Formula & Symmetry & Theory & Result \\
\hline
orthorhombic MgTi$_5$Pt$_6$ intermetallic & Immm & r2SCAN & electrons per atom (filled shells, Ti 3d) 2.9; band centre from the Fermi level (filled shells, Ti 3d) -2.29 eV; electrons per atom (filled shells, Pt 5d) 8.9; band centre from the Fermi level (filled shells, Pt 5d) -4.19 eV \\
tetragonal V$_2$Ru$_3$Ga intermetallic & P4/mmm & r2SCAN & reflectance (450 nm) 63 %; reflectance (550 nm) 64 %; reflectance (633 nm) 61 %; reflectance (650 nm) 60 % \\
tetragonal La$_3$ScAg$_4$ intermetallic & P4/mmm & r2SCAN & net moment 0.0 μB/atom \\
orthorhombic SrZnAl$_3$ intermetallic & Cmcm & r2SCAN & reflectance (450 nm) 60 %; reflectance (550 nm) 56 %; reflectance (633 nm) 58 %; reflectance (650 nm) 58 % \\
orthorhombic ZrTi$_4$Ni$_2$ intermetallic & Cmmm & r2SCAN & quadrupole coupling size (Ni) 1.54 MHz; highest NQR line (Ni) 0.817 MHz \\
Nb3W2Mo2 & R-3m & r2SCAN & reflectance (450 nm) 58 %; reflectance (550 nm) 58 %; reflectance (633 nm) 61 %; reflectance (650 nm) 62 % \\
monoclinic sodium lithium platinum oxide Na$_2$LiPt$_2$O$_6$ & C2/m & HSE06 & calculated band gap 0.2 eV \\
monoclinic magnesium tantalum carbide MgTa$_5$C$_6$ & C2/m & r2SCAN & elastic constant (C46) 28.5 GPa \\
monoclinic rubidium lithium titanium selenide RbLiTiSe$_3$ & C2/c & r2SCAN+rVV10 & electron density of states mass 2.5 m_e; effective density of conduction states at 300 K 9.8e+19 per cm³; distance to the next conduction band 0.44 eV; hole mass 0.55 m_e; hole density of states mass 0.66 m_e; effective density of valence states at 300 K 1.4e+19 per cm³ \\
orthorhombic calcium rhodium antimonide CaRh$_5$Sb$_2$ & Immm & r2SCAN & calculated band gap 0.0 eV \\
orthorhombic cadmium gallium chloride CdGa$_2$Cl$_4$ & Pbam & r2SCAN+rVV10 & hole mass (along a) 0.84 m_e; hole mass (along c) 0.96 m_e; hole mass (along b) 6.2 m_e \\
trigonal magnesium mercury fluoride Mg$_2$HgF$_6$ & P$\bar{3}$1m & r2SCAN & volume 13 Å³/atom \\